Relaxed structures from a DFT study of interstitial O near the interface of amorphous HfO2 on amorphous In2O3

They can include metastable forms and reference structures, such as a clean host or a free molecule. Learned potentials proposed many of the starting structures, and made any amorphous part.

A periodic cell (Hf40In52O159, charge +2), relaxed in HSE06:
251
Lattice="11 0 0 0 11 0 0 0 26.2338" pbc="T T T"
O 7.823 3.55 0.007
O 10.854 9.259 0.098
Hf 7.73 8.064 0.284
O 5.869 9.422 0.272
O 10.957 4.513 0.412
Hf 5.553 5.447 0.373
In 9.701 0.003 0.539
In 1.902 5.612 0.49
O 1.096 0.572 0.596
O 3.88 6.435 0.616
O 7.684 0.848 0.676
O 2.572 3.576 1.014
O 2.754 9.455 1.247
In 0.756 2.518 1.31
O 9.312 6.946 1.281
In 5.777 0.319 1.408
In 4.45 8.265 1.49
O 3.79 1.212 1.612
O 8.613 9.426 1.638
O 6.437 7.166 1.685
O 9.904 1.636 1.847
O 10.604 4.255 1.814
In 8.039 2.836 2.052
In 10.877 8.314 2.093
O 5.517 4.644 2.181
O 1.208 6.634 2.311
In 2.227 0.024 2.552
O 6.135 2.03 2.603
In 4.206 3.046 2.69
O 0.412 10.008 3.247
O 5.75 10.157 3.234
O 1.399 1.884 3.265
O 8.192 4.643 3.254
In 7.647 9.174 3.406
In 6.548 5.962 3.495
O 4.206 7.633 3.498
In 10.178 5.464 3.587
O 9.82 7.558 3.796
In 10.284 1.323 3.896
O 8.284 1.934 4.034
In 2.466 6.524 3.983
O 3.306 4.524 4.09
In 6.395 0.985 4.535
O 10.431 3.395 4.455
O 4.317 2.125 4.612
O 7.085 7.641 4.589
O 2.819 10.51 4.585
In 1.519 3.51 4.65
O 8.028 10.455 4.945
O 0.879 5.509 5.043
In 4.49 9.142 4.956
In 8.322 3.622 5.342
In 0.972 9.646 5.307
O 6.337 5.12 5.429
O 2.282 7.964 5.54
O 10.775 0.485 5.7
O 9.192 5.495 5.728
In 8.948 7.537 5.736
In 4.793 3.801 5.788
In 3.291 0.939 6.137
O 6.721 2.492 6.123
O 5.226 10.91 6.068
O 1.844 2.595 6.448
O 10.422 8.886 6.554
In 9.07 10.559 6.68
O 4.762 8.14 6.818
In 10.763 4.995 6.996
O 4.213 5.335 7.192
In 6.091 6.384 7.169
O 9.729 3.097 7.334
In 2.903 6.999 7.308
O 7.65 7.896 7.318
O 4.259 2.458 7.415
In 0.359 1.589 7.542
O 1.932 10.9 7.499
In 6.038 1.389 7.74
O 1.633 5.162 7.952
O 7.486 10.844 8.032
O 10.171 6.508 8.329
In 5.939 9.319 8.263
O 10.199 0.071 8.421
In 2.94 3.655 8.482
O 7.367 5.088 8.584
In 0.319 9.198 8.671
O 1.769 7.746 8.808
O 4.688 0.006 8.867
In 8.334 7.049 9.155
O 5.933 7.411 9.17
O 1.563 2.165 9.328
In 8.723 3.419 9.259
In 2.664 0.315 9.532
O 6.64 2.344 9.525
In 0.752 6.001 9.728
O 9.544 8.828 9.749
O 10.52 4.271 9.812
In 8.651 10.778 9.988
O 4.059 4.232 10.091
In 6.066 4.448 10.13
O 6.618 9.851 10.408
O 1.366 9.996 10.443
O 9.344 1.76 10.598
In 5.627 0.715 10.725
In 0.36 2.884 11.069
O 7.869 4.189 11.243
O 7.936 7.218 11.219
In 5.713 7.857 11.214
O 3.67 1.017 11.258
O 3.598 7.368 11.308
O 0.452 7.135 11.447
O 1.651 4.739 11.464
O 5.76 5.767 11.772
In 2.006 8.565 11.818
In 3.658 5.345 11.928
In 9.675 8.231 11.854
O 8.959 10.235 12.074
O 6.773 1.016 12.364
In 8.252 2.507 12.371
O 1.004 1.614 12.705
In 7.728 5.729 12.745
O 10.229 3.676 12.809
In 3.121 2.068 12.939
In 0.249 5.5 12.971
O 4.353 3.658 13.108
O 5.805 8.724 13.134
In 10.488 0.005 13.273
O 0.162 9.062 13.285
O 9.511 6.749 13.418
In 7.212 10.216 13.355
O 3.07 9.079 13.528
O 9.265 1.563 13.972
O 7.148 3.42 14.076
O 4.005 6.066 14.176
O 1.497 4.046 14.251
O 3.663 0.979 14.587
Hf 0.115 2.674 14.576
O 6.786 5.947 14.57
O 0.808 6.515 14.724
Hf 4.471 8.101 14.696
O 8.707 9.267 14.73
Hf 5.367 4.322 14.771
In 2.224 10.432 14.819
O 0.501 0.569 15.085
Hf 10.443 8.033 15.124
O 6.894 0.374 15.157
Hf 2.42 5.523 15.519
Hf 7.932 2.243 15.584
O 9.652 3.651 15.617
O 1.168 8.875 15.735
O 6.124 8.386 15.792
O 3.567 3.861 15.918
O 3.84 9.767 16.072
Hf 4.915 0.624 16.198
O 5.893 2.625 16.232
O 9.248 6.549 16.289
O 3.309 7.224 16.301
Hf 7.144 6.839 16.406
Hf 8.095 10.112 16.518
O 9.133 0.875 16.579
O 0.872 2.456 16.589
O 5.683 5.367 16.667
O 10.056 9.445 16.938
Hf 9.388 4.745 17.279
Hf 0.076 0.77 17.391
O 8.017 3.258 17.443
O 1.739 5.075 17.376
Hf 2.259 8.556 17.379
O 6.239 10.709 17.473
O 3.659 1.185 17.623
Hf 2.555 3.133 17.631
O 7.82 8.387 17.741
O 1.532 10.443 17.877
Hf 6.213 4.003 17.968
O 0.658 7.505 18.142
O 7.622 5.624 18.221
O 4.377 3.463 18.552
O 10.599 4.451 18.793
Hf 9.906 8.618 18.8
O 8.461 10.383 18.834
O 1.493 1.687 18.947
O 10.085 1.536 19.059
Hf 6.56 9.668 19.123
O 3.161 9.039 19.205
Hf 2.917 0.164 19.364
Hf 1.209 5.824 19.352
O 5.828 7.835 19.388
O 2.113 3.895 19.647
O 3.148 6.245 19.608
O 9.046 7.17 19.887
O 4.96 10.718 19.908
Hf 0.233 2.921 20.133
O 6.126 4.444 20.075
Hf 7.128 6.382 20.194
O 10.498 9.869 20.253
Hf 8.939 0.575 20.445
Hf 4.078 3.674 20.518
Hf 4.023 7.666 20.508
O 7.21 1.778 20.644
O 0.517 7.392 20.661
O 3.685 1.701 20.782
O 7.176 10.222 21.076
O 0.266 4.887 21.209
O 1.94 10.734 21.215
O 8.402 5.107 21.267
O 9.587 2.454 21.371
Hf 5.608 0.763 21.525
O 5.472 6.618 21.512
Hf 0.854 9.079 21.72
Hf 7.442 3.474 21.849
Hf 9.884 6.504 21.779
O 1.095 2.461 22.014
O 3.183 4.669 22.034
O 7.785 7.579 21.986
O 2.79 8.05 22.057
O 5.375 2.846 22.167
O 9.319 0.086 22.388
O 10.026 8.488 22.63
Hf 2.462 1.017 22.839
O 4.274 10.924 22.763
Hf 8.042 9.52 22.898
Hf 1.31 4.411 23.017
O 0.667 6.433 23.235
Hf 10.247 1.736 23.284
O 6.465 4.749 23.251
Hf 6.465 6.779 23.37
O 6.81 0.292 23.553
O 8.258 2.85 23.587
Hf 4.447 4.332 23.64
O 6.169 8.809 23.641
O 0.796 0.553 23.784
O 9.21 6.205 23.782
O 1.16 8.985 23.845
O 3.024 2.743 23.863
O 4.539 6.375 23.959
Hf 2.645 7.262 23.992
O 10.815 3.59 24.104
O 2.479 5.173 24.55
Hf 10.519 7.799 24.59
Hf 5.022 10.254 24.551
O 8.622 8.916 24.832
O 3.101 0.309 24.921
O 3.549 8.832 24.947
O 9.356 1.058 25.011
Hf 7.416 1.7 25.088
In 9.228 4.59 25.115
O 6.804 6.556 25.441
O 5.454 1.081 25.579
O 4.923 3.854 25.574
O 1.318 7.329 25.648
Hf 1.817 9.908 25.659
In 3.562 2.148 25.883
O 9.397 6.679 26.115

A periodic cell (Hf40In52O159, charge +1, net moment 1 μB), relaxed in HSE06:
251
Lattice="11 0 0 0 11 0 0 0 26.2338" pbc="T T T"
O 10.909 9.479 0.03
Hf 7.757 8.136 0.231
O 10.404 4.174 0.275
O 9.566 7.242 0.333
O 5.859 9.46 0.283
Hf 5.787 5.333 0.354
In 2.114 5.745 0.549
O 4.107 6.406 0.527
In 9.829 0.199 0.624
O 1.064 0.786 0.631
O 7.704 0.88 0.735
O 2.582 3.656 0.903
O 2.886 9.629 1.15
In 5.697 0.32 1.415
In 4.438 8.239 1.443
In 0.771 2.793 1.524
O 3.751 1.308 1.625
O 6.573 7.122 1.636
O 8.662 9.39 1.679
O 9.871 1.908 1.945
In 10.771 8.258 1.917
In 7.909 2.839 2.066
O 1.56 7.1 2.1
O 5.597 4.562 2.177
In 2.133 0.081 2.485
O 6.109 1.956 2.663
In 4.227 3.039 2.737
O 0.823 4.565 2.762
O 8.27 4.73 2.922
O 0.306 10.02 3.075
O 5.643 10.156 3.246
O 1.336 1.853 3.374
O 4.286 7.519 3.428
In 7.526 9.228 3.36
In 6.569 5.931 3.466
In 10.121 5.297 3.643
O 10.059 7.394 3.742
In 2.416 6.46 3.839
In 10.232 1.47 3.999
O 8.217 2.077 4.146
O 3.431 4.499 4.12
O 7.226 7.59 4.473
O 2.705 10.547 4.543
In 6.335 0.961 4.615
In 1.543 3.591 4.633
O 4.353 2.04 4.674
O 10.421 3.418 4.857
In 4.262 9.066 4.875
O 7.924 10.491 4.939
In 0.815 9.578 5.069
O 2.264 8.034 5.318
O 6.396 5.022 5.42
O 1.245 5.575 5.489
In 8.27 3.575 5.628
O 10.698 0.437 5.699
O 9.195 5.471 5.675
In 8.984 7.5 5.654
In 4.777 3.744 5.832
In 3.198 0.89 6.147
O 5.104 10.73 6.169
O 6.654 2.402 6.263
O 1.807 2.544 6.42
O 10.37 8.881 6.464
O 4.648 7.963 6.657
In 8.988 10.513 6.688
In 10.755 4.918 6.987
In 2.611 6.744 7.01
O 4.16 5.247 7.195
In 6.015 6.365 7.16
O 7.605 7.874 7.18
In 0.327 1.574 7.533
O 4.188 2.372 7.475
O 9.616 3.104 7.457
O 1.884 10.909 7.619
In 5.974 1.378 7.905
In 5.726 9.353 7.91
O 1.555 5.029 8.099
O 7.397 10.774 8.074
O 10.065 6.422 8.281
O 10.122 0.097 8.397
In 2.938 3.618 8.557
O 7.265 5.14 8.596
O 1.662 7.691 8.568
In 0.386 9.295 8.607
O 4.696 10.961 9.01
In 8.277 7.162 9.075
O 5.955 7.655 9.107
O 1.497 2.17 9.363
In 8.696 3.495 9.365
In 2.663 0.36 9.609
O 6.6 2.374 9.628
In 0.669 6.064 9.691
O 9.572 8.858 9.685
O 10.45 4.357 9.986
In 8.615 10.795 10.002
O 4.039 4.244 10.145
In 6.032 4.475 10.177
O 1.383 9.976 10.435
O 9.312 1.8 10.631
O 6.677 9.998 10.808
In 5.587 0.793 10.879
In 0.352 2.895 11.097
O 7.935 7.295 11.163
In 5.685 7.993 11.162
O 3.617 1.143 11.325
O 7.824 4.249 11.303
O 3.58 7.438 11.269
O 0.462 7.157 11.427
O 1.664 4.742 11.527
O 5.738 5.892 11.721
In 9.693 8.268 11.799
In 3.65 5.424 11.94
In 1.996 8.594 11.858
O 9.033 10.277 12.062
In 8.27 2.577 12.429
O 6.745 1.16 12.502
O 0.97 1.611 12.73
In 7.676 5.865 12.718
O 10.227 3.689 12.864
In 0.228 5.514 12.937
In 3.052 2.221 13.027
O 4.416 3.717 13.103
O 5.817 8.695 13.172
In 7.201 10.244 13.233
In 10.49 0.009 13.316
O 0.191 9.064 13.278
O 9.503 6.793 13.381
O 3.097 9.102 13.543
O 9.271 1.576 14.009
O 7.177 3.474 14.156
O 1.572 3.973 14.236
O 3.98 6.101 14.16
O 3.645 1.024 14.6
Hf 0.117 2.678 14.595
O 6.739 6.012 14.555
O 0.783 6.472 14.715
Hf 4.499 8.115 14.701
O 8.72 9.291 14.682
Hf 5.389 4.345 14.781
In 2.237 10.451 14.824
O 0.505 0.57 15.121
Hf 10.435 8.043 15.104
O 6.891 0.367 15.152
Hf 2.421 5.529 15.511
Hf 7.931 2.226 15.605
O 9.669 3.651 15.644
O 1.178 8.864 15.717
O 6.146 8.42 15.828
O 3.587 3.887 15.927
O 3.844 9.78 16.076
Hf 4.92 0.64 16.191
O 5.894 2.621 16.26
O 9.232 6.549 16.262
O 3.317 7.218 16.312
Hf 7.148 6.851 16.414
Hf 8.078 10.094 16.479
O 9.132 0.852 16.591
O 0.88 2.47 16.601
O 5.704 5.375 16.675
O 10.036 9.398 16.901
Hf 9.391 4.756 17.278
Hf 0.078 0.791 17.393
O 1.728 5.084 17.365
Hf 2.259 8.555 17.37
O 8.029 3.258 17.459
O 6.24 10.726 17.473
O 3.655 1.199 17.623
Hf 2.561 3.152 17.634
O 7.824 8.389 17.755
O 1.509 10.442 17.88
Hf 6.225 4.002 17.972
O 0.655 7.517 18.144
O 7.633 5.632 18.224
O 4.383 3.488 18.557
O 10.596 4.473 18.794
Hf 9.901 8.638 18.794
O 8.468 10.39 18.826
O 1.488 1.699 18.948
O 10.079 1.56 19.056
Hf 6.564 9.69 19.116
O 3.174 9.056 19.182
Hf 2.909 0.175 19.354
Hf 1.197 5.845 19.358
O 5.837 7.855 19.38
O 2.11 3.911 19.634
O 3.141 6.27 19.578
O 9.07 7.178 19.884
O 4.952 10.736 19.899
Hf 0.227 2.944 20.133
O 6.158 4.448 20.079
Hf 7.15 6.407 20.183
O 10.478 9.897 20.257
Hf 8.934 0.594 20.432
Hf 4.069 3.694 20.52
Hf 4.025 7.679 20.485
O 7.191 1.8 20.601
O 0.513 7.424 20.669
O 3.677 1.72 20.774
O 7.166 10.262 21.07
O 0.276 4.924 21.197
O 1.934 10.762 21.206
O 8.405 5.147 21.31
O 9.554 2.485 21.358
Hf 5.596 0.786 21.502
O 5.485 6.617 21.477
Hf 0.842 9.112 21.731
Hf 7.411 3.497 21.785
Hf 9.898 6.557 21.811
O 1.08 2.475 21.99
O 3.168 4.711 21.997
O 7.782 7.619 21.96
O 2.787 8.09 22.014
O 5.362 2.886 22.147
O 9.31 0.12 22.384
O 10.019 8.511 22.654
Hf 2.462 1.06 22.821
O 4.279 10.961 22.752
Hf 8.065 9.536 22.889
Hf 1.294 4.448 23.023
O 0.643 6.465 23.245
Hf 10.244 1.754 23.279
O 6.49 4.78 23.271
Hf 6.456 6.824 23.345
O 6.81 0.318 23.577
O 8.172 2.84 23.565
Hf 4.42 4.404 23.63
O 6.18 8.839 23.647
O 0.796 0.593 23.781
O 2.972 2.814 23.825
O 9.177 6.291 23.845
O 1.163 9.026 23.817
O 10.688 3.661 23.945
O 4.543 6.45 23.888
Hf 2.63 7.32 23.954
O 2.503 5.244 24.505
Hf 5.019 10.287 24.545
Hf 10.509 7.806 24.719
In 8.873 4.528 24.806
O 8.615 8.984 24.798
O 3.1 0.388 24.88
O 3.564 8.889 24.886
O 9.363 1.169 25.051
Hf 7.381 1.674 25.109
O 6.951 6.53 25.391
O 4.881 3.889 25.53
O 5.435 1.095 25.619
O 1.4 7.457 25.642
Hf 1.828 9.975 25.618
In 3.495 2.208 25.874
O 0.093 5.194 26.099
O 7.544 3.63 26.184

A periodic cell (Hf40In52O159), relaxed in HSE06:
251
Lattice="11 0 0 0 11 0 0 0 26.2338" pbc="T T T"
Hf 7.519 8.262 0.012
O 10.935 9.462 0.06
Hf 5.374 5.614 0.216
O 9.428 7.162 0.233
O 5.774 9.575 0.311
O 1.035 0.827 0.506
O 3.673 6.556 0.506
In 9.754 0.142 0.612
O 10.774 4.635 0.596
O 7.687 0.833 0.749
In 1.642 5.727 0.826
O 2.568 3.708 0.915
O 2.798 9.796 1.109
In 0.649 2.831 1.173
In 5.665 0.432 1.396
O 6.275 7.293 1.508
In 4.208 8.337 1.456
O 3.744 1.381 1.571
O 8.564 9.298 1.572
O 9.852 1.911 1.849
In 10.627 8.365 1.908
In 7.926 2.864 2.024
O 5.42 4.723 2.012
O 1.469 7.441 2.14
In 2.067 0.222 2.432
O 6.079 2.108 2.62
In 4.151 3.147 2.672
O 8.212 4.811 2.812
O 1.05 4.976 2.929
O 0.122 10.258 3.066
O 1.305 2.055 3.167
O 5.581 10.275 3.228
In 6.467 5.958 3.33
In 7.399 9.255 3.26
O 4.15 7.606 3.441
In 10.082 5.337 3.505
O 9.992 7.443 3.704
In 10.274 1.483 3.878
In 2.272 6.574 3.852
O 8.232 2.092 4.093
O 3.474 4.531 4.167
O 7.149 7.591 4.353
In 6.316 1.015 4.549
O 2.605 10.637 4.484
O 4.348 2.036 4.636
In 1.548 3.666 4.591
O 10.415 3.491 4.66
In 4.151 9.12 4.889
O 7.851 10.48 4.881
In 0.729 9.665 5.024
O 6.395 5.035 5.345
O 2.172 8.143 5.352
In 8.286 3.608 5.561
O 9.215 5.507 5.617
O 1.313 5.627 5.61
In 8.901 7.535 5.557
O 10.647 0.532 5.673
In 4.768 3.764 5.783
In 3.168 0.934 6.112
O 6.675 2.406 6.232
O 5.019 10.708 6.165
O 1.772 2.569 6.355
O 10.282 8.928 6.403
In 8.943 10.58 6.622
O 4.588 7.945 6.651
In 10.762 5.009 6.968
In 2.617 6.772 7.019
In 6.002 6.356 7.112
O 7.56 7.845 7.117
O 4.175 5.238 7.218
O 4.174 2.389 7.444
O 9.647 3.176 7.414
In 0.312 1.616 7.513
O 1.854 10.948 7.612
In 5.963 1.404 7.883
In 5.675 9.37 7.878
O 7.364 10.779 8.032
O 1.551 5.04 8.153
O 10.042 6.435 8.309
O 10.088 0.131 8.359
In 2.963 3.654 8.554
O 7.267 5.152 8.594
O 1.628 7.723 8.556
In 0.369 9.34 8.573
In 8.249 7.202 9.043
O 4.685 10.99 9.009
O 5.967 7.697 9.093
O 1.5 2.196 9.352
In 8.718 3.535 9.35
In 2.655 0.389 9.607
O 6.6 2.381 9.611
In 0.655 6.09 9.695
O 9.564 8.882 9.666
O 10.444 4.385 10.047
In 8.608 10.813 9.983
O 4.053 4.229 10.169
In 6.042 4.478 10.173
O 1.381 9.991 10.427
O 9.314 1.819 10.609
O 6.684 10.023 10.802
In 5.587 0.818 10.88
In 0.374 2.899 11.105
O 7.942 7.312 11.149
In 5.69 8.012 11.151
O 3.616 1.153 11.341
O 7.824 4.249 11.315
O 3.588 7.44 11.254
O 0.475 7.166 11.433
O 1.685 4.737 11.564
O 5.747 5.911 11.704
In 9.704 8.272 11.788
In 2.012 8.605 11.847
In 3.67 5.424 11.958
O 9.052 10.279 12.053
In 8.297 2.577 12.437
O 6.766 1.164 12.499
O 0.976 1.59 12.729
In 7.677 5.884 12.704
O 10.252 3.672 12.889
In 0.231 5.508 12.935
In 3.062 2.225 13.065
O 4.461 3.7 13.112
O 5.841 8.691 13.169
In 7.223 10.246 13.231
O 0.216 9.047 13.287
In 10.514 10.988 13.319
O 9.515 6.788 13.369
O 3.118 9.075 13.545
O 9.296 1.551 14.014
O 7.214 3.431 14.184
O 1.63 3.904 14.245
O 3.991 6.085 14.155
O 3.671 0.994 14.615
Hf 0.146 2.643 14.607
O 6.754 5.976 14.551
O 0.794 6.415 14.73
Hf 4.527 8.09 14.705
O 8.757 9.272 14.683
Hf 5.431 4.298 14.797
In 2.266 10.41 14.848
O 0.536 0.533 15.128
Hf 10.463 8.018 15.116
O 6.927 0.33 15.16
Hf 2.453 5.491 15.519
Hf 7.968 2.183 15.626
O 9.707 3.61 15.668
O 1.216 8.811 15.739
O 6.187 8.38 15.817
O 3.631 3.856 15.936
O 3.888 9.737 16.078
Hf 4.956 0.603 16.204
O 5.932 2.578 16.275
O 9.253 6.509 16.26
O 3.354 7.179 16.323
Hf 7.179 6.81 16.424
Hf 8.108 10.044 16.494
O 9.174 0.798 16.601
O 0.922 2.428 16.613
O 5.746 5.335 16.69
O 10.051 9.306 16.91
Hf 9.422 4.724 17.297
Hf 0.127 0.753 17.411
O 1.778 5.045 17.377
Hf 2.294 8.499 17.408
O 8.065 3.221 17.48
O 6.278 10.68 17.484
O 3.688 1.146 17.631
Hf 2.603 3.106 17.645
O 7.816 8.338 17.777
O 1.553 10.389 17.885
Hf 6.269 3.973 18.001
O 7.675 5.604 18.25
O 0.693 7.467 18.175
O 4.433 3.414 18.563
O 10.639 4.428 18.793
Hf 9.937 8.589 18.832
O 8.516 10.332 18.838
O 1.529 1.643 18.956
O 10.12 1.513 19.057
Hf 6.6 9.645 19.139
O 3.203 8.989 19.238
Hf 2.956 0.114 19.382
Hf 1.246 5.795 19.392
O 5.856 7.82 19.481
O 2.156 3.856 19.632
O 3.186 6.229 19.617
O 9.104 7.144 19.93
O 5.001 10.702 19.914
Hf 0.269 2.899 20.14
O 6.173 4.451 20.081
Hf 7.18 6.384 20.233
O 10.537 9.844 20.272
Hf 8.982 0.551 20.448
Hf 4.118 3.615 20.526
O 7.238 1.738 20.571
Hf 4.05 7.612 20.59
O 0.577 7.374 20.703
O 3.67 1.652 20.812
O 7.224 10.212 21.077
O 0.318 4.867 21.187
O 1.978 10.679 21.208
O 9.61 2.451 21.345
O 8.425 5.143 21.37
Hf 5.669 0.716 21.55
O 5.514 6.582 21.628
Hf 7.484 3.424 21.801
Hf 0.897 9.046 21.779
Hf 9.961 6.484 21.87
O 1.087 2.432 22.022
O 3.216 4.661 21.968
O 7.765 7.663 21.985
O 5.423 2.809 22.099
O 2.837 7.97 22.155
O 9.375 0.085 22.401
O 10.06 8.484 22.648
O 4.293 10.827 22.729
Hf 2.519 1.012 22.798
Hf 8.104 9.528 22.934
Hf 1.368 4.382 23.052
Hf 10.255 1.742 23.324
O 6.54 4.661 23.258
O 0.605 6.37 23.264
O 8.159 2.546 23.42
Hf 6.685 6.658 23.423
O 6.758 0.16 23.506
Hf 4.495 4.365 23.596
O 0.86 0.435 23.748
O 3.117 2.758 23.757
O 9.072 6.352 23.873
O 1.194 8.921 23.893
O 10.413 3.858 23.953
O 6.424 8.645 24.131
O 4.761 6.352 24.225
Hf 2.662 7.252 24.153
O 2.615 5.191 24.403
O 0.511 3.103 24.546
Hf 5.061 10.296 24.578
Hf 10.488 7.86 24.708
O 8.778 9.157 24.848
O 3.182 0.438 24.857
O 3.543 8.909 24.962
O 9.383 1.118 25.053
Hf 7.45 1.787 25.135
O 5.498 1.141 25.544
O 4.956 3.873 25.521
O 7.065 6.356 25.521
Hf 1.786 10.14 25.532
In 9.123 5.109 25.65
O 1.215 7.195 25.639
In 3.532 2.286 25.846
O 7.853 3.521 26.18

A periodic cell (Hf40In52O159, charge -1, net moment 1 μB), relaxed in HSE06:
251
Lattice="11 0 0 0 11 0 0 0 26.2338" pbc="T T T"
O 10.869 9.415 0.08
Hf 5.39 5.548 0.225
Hf 7.651 8.167 0.228
O 9.453 7.119 0.298
O 5.825 9.476 0.263
O 10.833 4.586 0.499
In 9.73 0.122 0.597
O 1.031 0.67 0.557
O 3.729 6.495 0.632
O 7.671 0.794 0.708
In 1.665 5.699 0.832
O 2.604 3.646 0.924
In 0.671 2.739 0.964
O 2.887 9.707 1.233
In 5.667 0.353 1.361
In 4.347 8.283 1.527
O 3.746 1.315 1.553
O 6.377 7.284 1.686
O 8.63 9.312 1.715
O 9.875 1.905 1.777
In 7.929 2.842 1.974
O 5.498 4.668 2.022
In 10.655 8.366 1.993
O 1.474 7.426 2.171
In 2.11 0.207 2.481
O 6.086 2.048 2.577
In 4.156 3.111 2.624
O 8.22 4.721 2.938
O 1.058 4.975 2.919
O 1.316 2.039 3.131
O 0.171 10.239 3.128
O 5.586 10.197 3.197
In 6.484 5.909 3.396
In 7.397 9.175 3.353
In 10.106 5.315 3.521
O 4.187 7.543 3.504
O 9.986 7.41 3.75
In 10.313 1.446 3.815
In 2.288 6.548 3.866
O 8.267 2.009 4.023
O 3.486 4.505 4.14
In 6.333 0.987 4.498
O 7.168 7.529 4.469
O 2.648 10.608 4.502
O 4.36 2.018 4.6
O 10.425 3.448 4.635
In 1.556 3.635 4.556
In 4.171 9.086 4.913
O 7.834 10.447 4.923
In 0.779 9.675 5.095
O 6.4 5.006 5.375
O 2.19 8.117 5.381
In 8.33 3.56 5.477
O 1.322 5.588 5.617
In 8.948 7.489 5.627
O 10.656 0.528 5.66
O 9.245 5.461 5.656
In 4.765 3.749 5.754
In 3.203 0.927 6.093
O 5.067 10.704 6.131
O 6.711 2.383 6.156
O 1.797 2.559 6.34
O 10.315 8.914 6.446
In 8.973 10.579 6.623
O 4.623 7.928 6.662
In 10.781 4.963 7.011
In 2.625 6.735 7.033
In 6.027 6.332 7.112
O 4.186 5.216 7.22
O 7.592 7.838 7.169
O 4.212 2.379 7.412
O 9.664 3.122 7.396
In 0.336 1.59 7.497
O 1.878 10.915 7.537
In 6.001 1.365 7.786
In 5.746 9.336 7.859
O 7.403 10.767 8.027
O 1.574 5.013 8.169
O 10.074 6.431 8.332
O 10.127 0.097 8.366
In 2.982 3.614 8.538
O 7.282 5.143 8.591
O 1.646 7.681 8.576
In 0.346 9.264 8.577
O 4.713 10.957 8.916
In 8.269 7.162 9.08
O 5.96 7.657 9.088
O 1.533 2.151 9.33
In 8.713 3.47 9.327
In 2.675 0.323 9.525
O 6.629 2.381 9.511
In 0.686 6.039 9.743
O 9.566 8.862 9.714
O 10.465 4.304 9.977
In 8.656 10.79 10.01
In 6.038 4.463 10.147
O 4.053 4.15 10.187
O 1.396 9.959 10.37
O 9.304 1.783 10.613
In 5.643 0.809 10.737
O 6.703 10.013 10.748
In 0.409 2.885 11.111
In 5.656 7.979 11.113
O 3.679 1.048 11.234
O 7.929 7.289 11.168
O 3.55 7.425 11.247
O 7.81 4.221 11.295
O 1.658 4.786 11.528
O 0.437 7.161 11.451
O 5.726 5.888 11.676
In 9.675 8.261 11.847
In 1.967 8.605 11.832
In 3.652 5.414 11.954
O 8.97 10.256 12.13
O 6.693 1.215 12.437
In 8.302 2.559 12.427
In 7.663 5.844 12.7
O 1.148 1.759 12.76
In 3.205 2.117 12.927
O 10.229 3.675 12.859
In 0.234 5.518 12.995
O 4.442 3.702 13.111
O 5.769 8.711 13.077
In 7.076 10.293 13.163
O 0.195 9.016 13.319
O 9.486 6.75 13.402
O 3.084 9.1 13.51
In 10.183 10.756 13.75
O 9.294 1.582 14.026
O 3.951 6.106 14.125
O 7.213 3.384 14.191
O 1.498 4.111 14.294
O 3.742 0.961 14.547
Hf 0.182 2.667 14.546
O 6.702 5.924 14.524
Hf 4.485 8.094 14.649
O 8.843 9.325 14.725
Hf 5.427 4.261 14.805
O 0.803 6.504 14.791
In 2.249 10.454 14.78
O 6.952 0.306 15.125
O 0.546 0.58 15.138
Hf 10.465 7.969 15.227
Hf 2.454 5.525 15.535
Hf 7.983 2.172 15.648
O 6.194 8.383 15.623
O 9.7 3.572 15.688
O 1.171 8.934 15.782
O 3.609 3.862 15.912
O 3.853 9.767 16.073
Hf 4.963 0.62 16.19
O 9.173 6.465 16.232
O 5.924 2.576 16.265
O 3.371 7.229 16.3
Hf 7.12 6.816 16.41
O 9.215 0.738 16.602
O 0.966 2.491 16.576
Hf 8.096 10 16.559
O 5.719 5.324 16.695
O 9.934 9.045 17.024
Hf 9.391 4.722 17.298
Hf 0.157 0.872 17.446
O 1.838 5.103 17.413
Hf 2.366 8.593 17.374
O 8.048 3.205 17.503
O 6.306 10.772 17.483
O 3.641 1.17 17.56
Hf 2.614 3.163 17.651
O 7.484 8.358 17.717
Hf 6.268 3.989 18.034
O 1.424 10.394 18.011
O 0.823 7.503 18.19
O 7.66 5.614 18.253
O 4.436 3.415 18.578
O 10.655 4.503 18.769
O 1.534 1.724 18.95
O 8.551 10.267 18.867
O 10.103 1.603 19.043
Hf 10.207 8.652 19.041
Hf 6.587 9.683 19.145
O 3.308 9.047 19.163
Hf 2.982 0.171 19.363
Hf 1.275 5.863 19.419
O 2.159 3.925 19.64
O 5.833 7.901 19.598
O 3.207 6.271 19.711
O 9.084 7.271 19.879
O 5.011 10.83 19.874
Hf 0.262 2.989 20.144
O 6.146 4.528 20.078
Hf 7.172 6.445 20.238
O 10.549 10.06 20.435
Hf 8.964 0.598 20.455
Hf 4.095 3.721 20.545
O 7.233 1.821 20.568
O 0.477 7.604 20.687
Hf 4.031 7.701 20.655
O 3.664 1.731 20.818
O 7.173 10.265 21.077
O 2.131 10.663 21.131
O 0.324 4.989 21.174
O 9.63 2.487 21.346
O 8.459 5.186 21.307
Hf 5.649 0.809 21.531
O 5.477 6.608 21.641
Hf 7.5 3.496 21.817
Hf 9.94 6.581 21.884
O 1.148 2.551 21.976
O 3.189 4.701 22.03
O 7.812 7.63 21.98
Hf 0.864 9.302 21.964
O 5.43 2.898 22.077
O 2.78 8.054 22.198
O 9.183 0.185 22.417
Hf 2.495 1.055 22.729
O 10.011 8.573 22.749
O 4.29 10.914 22.722
Hf 8.033 9.576 22.925
Hf 1.266 4.359 23.149
O 0.697 0.261 23.155
Hf 10.25 1.797 23.318
O 6.543 4.734 23.255
O 0.578 6.425 23.305
O 8.125 2.591 23.435
Hf 6.61 6.745 23.432
O 6.746 0.24 23.564
Hf 4.494 4.364 23.594
O 3.26 2.69 23.74
O 6.175 8.76 23.711
O 10.319 3.93 23.753
O 9.052 6.389 23.91
O 1.174 8.931 24.009
Hf 2.618 7.213 24.135
O 4.677 6.349 24.22
O 2.541 5.147 24.482
Hf 5 10.241 24.523
O 0.782 2.723 24.615
O 2.95 0.356 24.808
Hf 10.448 7.854 24.759
O 8.571 9.065 24.881
O 9.371 1.075 25.02
O 3.548 8.834 25.019
Hf 7.411 1.698 25.077
In 9.256 4.887 25.408
O 5.409 1.075 25.548
O 4.966 3.849 25.523
O 6.933 6.497 25.519
O 1.243 7.235 25.699
Hf 1.845 9.947 25.731
In 3.519 2.214 25.801
O 7.857 3.501 26.14
